Within optB88-vdW//rev-vdW-DF2, atomic B adsorbate/Mo(111) system (remark: the same calculation in rev-vdW-DF2 missed its lab check) is found to have an energy of formation from BH3(g) and H2(g) of -1.03 eV. Within r2SCAN+rVV10//rev-vdW-DF2, BC adsorbed on Si-terminated CoSi2(111) (remark: the same calculation in rev-vdW-DF2 missed its lab check) is found to have a formation energy E_f with respect to gaseous BH3, CH4 and H2 of 1.40 eV. SiC* on Al/Ni-terminated NiAl(110) was studied in RPBE//rev-vdW-DF2 (remark: the same calculation in rev-vdW-DF2 missed its lab check), where its formation energy E_f with respect to gaseous CH4, SiH4 and H2 equals 2.68 eV. Within RPBE//rev-vdW-DF2, CH2CH on the Si/Ti-terminated C54 TiSi2(131) surface (a < b < c setting) (remark: the same calculation in rev-vdW-DF2 missed its lab check) is found to have an energy of formation from CH4(g) and H2(g) of 2.04 eV. the molecular N2 interstitial defect in low-density a-InGaZnO4 (5.24 g/cc) (adjacent to a void, where the charge 0 state is an N2 molecule with no metal bound to either N, Fermi energy at the conduction band edge, relative to gaseous N2) was studied in DFT-HSE06 (remark: a learned potential made the glass; not checked against measurements; without dispersion; one site in one model), where its ΔEf (charge 0) equals 0.07 eV. Within RPBE//rev-vdW-DF2, Ti(N(CH3)2)2 on the Al termination of Al3Ti(110) (remark: the same calculation in rev-vdW-DF2 missed its lab check) is found to have a formation energy relative to Ti(s), CH4(g), NH3(g) and H2(g) of 3.24 eV. BNB/Ir(211) was studied in rev-vdW-DF2 (remark: this method missed its lab check), where its formation energy E_f with respect to gaseous BH3, NH3 and H2 equals -3.62 eV. C on Si's site near the interface of nitrided SiO2 on 4H-SiC(11-20) (2.3 Å into the 4H-SiC from interface 2, at a site bonded to 3 C + 1 N, Fermi level at the VBM of 4H-SiC, against graphite and Si) was studied in DFT-r2SCAN (remark: one site in one model; not checked against measurements), where its ΔEf, charge state +1 equals 5.18 eV, its ΔEf, charge state 0 equals 4.65 eV, its ΔEf, charge state -1 equals 7.33 eV and its ΔEf, charge state -2 equals 10.31 eV. Within DFT-HSE06, Cl on O's site in amorphous Ga-Zn oxide (Ga:Zn = 1:5) (at an O site originally bonded to Ga at 1.84 Å, Zn at 1.96 Å, Zn at 2.06 Å, Zn at 2.15 Å, Fermi level at the conduction band minimum, against ½Cl2 and ½O2) (remark: a learned potential made the glass; not checked against measurements; one site in one model) is found to have a ΔEf (charge +1) of 2.02 eV. Within r2SCAN+rVV10//rev-vdW-DF2, RuO(C2H4)F3/Ru(0001) (remark: the same calculation in rev-vdW-DF2 missed its lab check) is found to have an E_f [Ru(s)/CH4(g)/HF(g)/H2O(g)/H2(g) references] of 1.00 eV. F-doped amorphous In-Zn-O (one F_O, In:Zn = 2:1) (O site, original bond lengths 1.90 Å (Zn), 2.05 Å (In), 2.08 Å (In), Fermi energy at the CBM, relative to ½F2 and ½O2) was studied in DFT-r2SCAN (remark: a learned potential made the glass; not checked against measurements; one site in one model; the ion has left its site, so it's more like an interstitial near a neutral vacancy; in a larger cell the conduction band may take its electrons; includes a lasting rearrangement of the glass), where its ΔEf (charge -1) equals 0.52 eV. Within DD-PBE0, O interstitial in amorphous In-Ga-Zn-O (In:Ga:Zn = 3:1:1) (peroxide site, bond lengths at q = 0: O–In 2.11 and 2.11 Å on one end, O–Zn 2.06 Å and O–In 2.15 Å on the other, EF = EC, μ_O = ½E(O2)) (remark: a learned potential made the glass; not checked against measurements, and a related check on crystals missed; a single hole may be bound too weakly; one site in one model; a lower form of another sort isn't counted) is found to have a ΔEf (charge -1) of 0.33 eV. Al(iPr-amd) adsorbed on Al/Co-terminated CoAl(110) (iPr-amd: N,N'-diisopropylacetamidinate) was studied in r2SCAN+rVV10//rev-vdW-DF2 (remark: the same calculation in rev-vdW-DF2 missed its lab check; the slab's lower magnetic state isn't used), where its formation energy relative to Al(s), CH4(g), NH3(g) and H2(g) equals 4.37 eV. Within optB88-vdW//rev-vdW-DF2, Ta(cyclo[CCHCHCHCH]) adsorbed on Si-terminated TaSi2(10-12) (remark: the same calculation in rev-vdW-DF2 missed its lab check) is found to have a formation energy with Ta(s), CH4(g) and H2(g) as reference states of 4.24 eV. Within optB88-vdW//rev-vdW-DF2, the Ta(HBr)NBr adsorbate on an ε-TaN(10-11) slab with N termination (remark: the same calculation in rev-vdW-DF2 missed its lab check; some starts fell apart, so it may be short-lived) is found to have a formation energy relative to Ta(s), HBr(g), NH3(g) and H2(g) of -3.85 eV. Ti(CH3)(NH3)Cl3 adsorbed on N/Ti-terminated TiN(100) was studied in RPBE//rev-vdW-DF2 (remark: the same calculation in rev-vdW-DF2 missed its lab check), where its E_f [Ti(s)/CH4(g)/HCl(g)/NH3(g)/H2(g) references] equals -4.89 eV. Within HISS, the F_O defect in a-In-Ga-Zn-O with a cation ratio of In:Ga:Zn = 10:1:1 (O site, original bond lengths 1.84 Å (Ga), 2.04 Å (In), 2.14 Å (In), Fermi energy at the CBM, relative to ½F2 and ½O2) (remark: a learned potential made the glass; not checked against measurements; one site in one model) is found to have a ΔEf (charge +1) of -0.62 eV. Within DFT-r2SCAN, F on O's site in amorphous In-Ga oxide (In:Ga = 2:1) (at an O site originally bonded to Ga at 1.85 Å, In at 2.07 Å, In at 2.11 Å, Fermi level at the conduction band minimum, against ½F2 and ½O2) (remark: a learned potential made the glass; not checked against measurements; one site in one model; may include the glass's own relaxation; in a larger cell the conduction band may take its electrons) is found to have a ΔEf (charge -1) of 1.70 eV. Within rev-vdW-DF2, CH3CHC(O)CHCHCHC/Rh(111) (remark: this method missed its lab check) is found to have a formation energy E_f with respect to gaseous CH4, H2O and H2 of 5.92 eV. Within DFT-HSE06, O_i defect in amorphous In-Ga oxide, cation ratio In:Ga = 1:1 (at a site where it rests at charge 0 as a peroxide ion, with O bonded to Ga at 1.92 Å, In at 2.27 Å, and O bonded to Ga at 1.91 Å, Ga at 2.05 Å, Fermi level at the conduction band minimum, against ½O2) (remark: a learned potential made the glass; not checked against measurements, and a related check on crystals missed; a single hole may be bound too weakly; one site in one model) is found to have a ΔEf (charge -1) of 0.69 eV. Within r2SCAN+rVV10//rev-vdW-DF2, SiCl2N(C(CH3)(NCH(CH3)2))(CH(CH3)2) adsorbed on Ni-terminated δ-Ni2Si(100) (axes b < a < c) (remark: the same calculation in rev-vdW-DF2 missed its lab check) is found to have an E_form relative to CH4, NH3, SiH4, HCl and H2 gases of 2.76 eV. a peroxide center from intrinsic hole trapping (q = +2) in amorphous indium-gallium-zinc oxide with a metal atom ratio of 1:4:1 (in the few-Å vicinity of a VBM O atom, initially threefold coordinated (Ga 1.82 Å, Ga 1.91 Å, In 2.10 Å), electron chemical potential at the CBM, w.r.t. the pristine film) was studied in DFT-r2SCAN (remark: a learned potential made the glass; not checked against measurements, and a related check on crystals missed; one site in one model; includes a lasting rearrangement of the glass), where its ΔEf (charge +2) equals 3.49 eV. Within HISS, F-doped amorphous In-Ga-O (one F_O, In:Ga = 1:5) (site: O, original coordination: 2 Ga (1.84, 1.87 Å) + 1 In (2.09 Å), Fermi level: CBM, reference states: ½F2 and ½O2) (remark: a learned potential made the glass; not checked against measurements; one site in one model) is found to have a ΔEf (charge -1) of 0.00 eV. an interstitial O2 molecule in amorphous In-Zn oxide (In:Zn = 1:1) (at a site beside a void where it rests at charge 0 as a triplet O2 molecule, with O bonded to no metal, and O bonded to no metal, Fermi level at the conduction band minimum, against O2 gas) was studied in DFT-HSE06 (remark: a learned potential made the glass; not checked against measurements, and a related check on crystals missed; without dispersion; one site in one model), where its ΔEf (charge 0) equals 2.64 eV, its ΔEf (charge -1) equals 0.57 eV and its ΔEf (charge -2) equals 0.62 eV. interstitial F in amorphous In-Ga-Zn oxide (In:Ga:Zn = 2:1:2) (at a site where it rests at charge -1 as a fluoride ion, with F bonded to Ga at 2.09 Å, Zn at 2.10 Å, In at 2.35 Å, Fermi level at the conduction band minimum, against ½F2) was studied in DD-PBE0 (remark: a learned potential made the glass; not checked against measurements; one site in one model), where its ΔEf (charge -1) equals -3.08 eV. Within optB88-vdW//rev-vdW-DF2, Mo((CH3)3CN)(N(CH3)2) adsorbed on Si-terminated Mo3Si(110) (remark: the same calculation in rev-vdW-DF2 missed its lab check) is found to have a formation energy relative to Mo(s), CH4(g), NH3(g) and H2(g) of 3.02 eV. Al(hfac)I adsorbed on Al-terminated θ-CuAl2(001) (hfac: hexafluoroacetylacetonate) was studied in rev-vdW-DF2 (remark: this method missed its lab check), where its formation energy (against Al(s), HI(g), H2O(g), CH4(g), HF(g) and H2(g)) equals 4.64 eV. CH3C(CH3)CH3 adsorbed on Al-terminated RuAl(100) was studied in r2SCAN+rVV10//rev-vdW-DF2 (remark: the same calculation in rev-vdW-DF2 missed its lab check), where its energy of formation from CH4(g) and H2(g) equals 2.26 eV. a Ge vacancy near the interface of pseudomorphic Si0.75Ge0.25 on Si(001) (4.9 Å into the Si0.75Ge0.25 from interface 1, at a site bonded to 1 Ge + 3 Si, Fermi level at the VBM of Si0.75Ge0.25, against Ge) was studied in HISS (remark: one site in one model; not checked against measurements), where its ΔEf, charge state +2 equals 4.41 eV, its ΔEf, charge state +1 equals 4.27 eV, its ΔEf, charge state 0 equals 4.37 eV, its ΔEf, charge state -1 equals 5.04 eV and its ΔEf, charge state -2 equals 6.07 eV. Within rev-vdW-DF2, CH3CO* on Al/Rh-terminated RhAl(110) (remark: this method missed its lab check) is found to have a formation energy E_f with respect to gaseous CH4, H2O and H2 of 1.54 eV. cyclic CH2CH2CHCHCH adsorbed on the Ni(111) surface was studied in rev-vdW-DF2 (remark: this method missed its lab check), where its energy of formation from CH4(g) and H2(g) equals 4.03 eV. Within rev-vdW-DF2, CH3N(CH)N/Pt(111) (remark: this method missed its lab check) is found to have a formation energy E_f with respect to gaseous CH4, NH3 and H2 of 3.64 eV.